Computed values

Calculations on B at the Si position paired with F at an interstitial site in α-quartz silicon(IV) oxide [#154] (ground-state configuration in each charge state) with r2SCAN meta-GGA (remark: the supercell may bias an open shell's anisotropy; not checked against measurements) yield a lowest eigenvalue of the elastic dipole tensor in charge state -1, with the Fermi level at the VBM (positive for lattice expansion) of -1.8 eV, an intermediate principal value of the elastic dipole tensor (positive = expansive) for charge state -1, Fermi level at the VBM of 2.0 eV and a highest principal component of the elastic dipole tensor, P_max (charge state -1, Fermi level at the valence band maximum, positive for expansion of the host) of 4.2 eV.

Calculations on Y-doped polar orthorhombic HfO₂ (Pca2₁) with Y on 6.25% of cation sites, compensating vacancies on 1.56% of O sites, and the dopants filling adjacent cation planes normal to b in turn (Hf₃₀Y₂O₆₃ simulation cell under stress-free conditions, homogeneous 180° switching through the Pbcm structure with oxygen crossing the metal-atom planes) with r2SCAN+rVV10 yield a transition-state cell volume normalised by the number of cation sites of 32.69 Å3 and a calculated band gap (at the transition state) of 3.61 eV.

Calculations on an In atom (bonded to 5 O at 2.03 to 2.22 Å) in amorphous form of InGaZnO₄ (defect-free, melt-quenched sample 1) with HSE06 on r2SCAN geometries (remark: such values missed their lab check, which had only other elements; a learned potential made the glass) yield a C_Q (e²qQ/h) of ¹¹⁵In of 199 MHz.

With PBE0-D3(BJ)//ωB97X-D3(BJ), we obtain for the gas-phase dissociative ionization e⁻ + ZrOI → ZrI + O⁺ + 2 e⁻ (remark: not checked against measurements; a ground state's spin is unsure) a thermochemical reaction threshold ΔE(0 K) of 21.46 eV.

Calculations on perovskite SrTiO3 with 5 Hf for Ti in 8 formula units (one quasi-random cell, stress-free, space group P1, pseudocubic axes a ≤ b ≤ c, single domain at 0 K and fixed strain) with GGA-PBEsol (remark: the same calculation in r2SCAN+rVV10 missed its lab check; the cell is polar, so this may be a frozen ferroelectric's response; omits the quantum motion that keeps real SrTiO3 non-polar) yield an average static permittivity ⟨εs⟩ of 48.4, a static εr (E ∥ a) of 43.7, a static relative permittivity along the b axis of 55.8 and a static dielectric constant along c of 45.8.

With transition-state theory on rev-vdW-DF2//r2SCAN+rVV10, we obtain for the reaction GeH2(g) + Cl* → GeH2Cl* (insertion in a surface bond) at a surface Si atom on Cl-terminated Si(110) (periodic surface cell, 1.25 nm²) (remark: not checked against measurements; includes the strain of a crowded layer) a decadic logarithm of the rate per available site in 1/s, from the gas phase over the barrier, at 1 Torr and 400 °C of -0.2, a decadic logarithm of the rate per available site in 1/s, from the gas phase over the barrier, at 1 Torr and 600 °C of 0.2, a decadic logarithm of the rate per available site in 1/s, from the gas phase over the barrier, at 1 Torr and 800 °C of 0.5, a decadic logarithm of the rate per available site in 1/s, from the gas phase over the barrier, at 1 Torr and 1000 °C of 0.7, a log10 k (s⁻¹) for barrier crossing from the adsorbed state, 400 °C of 6.9 and a log10 k (s⁻¹) for barrier crossing from the adsorbed state, 600 °C of 7.8.

With ωB97X-D3(BJ), we obtain for the gas-phase abstraction GeH4 + H → GeH3 + H2 a ΔS_rxn at 298 K and 1 bar of 28.5 J/(mol K) and a ZPE correction to ΔH_rxn of 1.0 kJ mol⁻¹.

With LAK on r2SCAN geometries, we obtain for an O atom (bonded to 1 In, 1 Ga and 2 Zn; 3.65 Å from the defect) at an O vacancy (charge +2; the missing O was bonded to 1 In and 3 Zn; nearest metals Zn at 2.4 Å, Zn at 2.4 Å, Zn at 2.4 Å, In at 2.6 Å and Zn at 3.1 Å) in amorphous multicomponent oxide with In, Ga and Zn cations in a mole ratio of 1:1:4 (remark: such values missed their lab check; a learned potential made the glass; includes a lasting rearrangement of the glass) a C_Q(¹⁷O) of -1.11 MHz.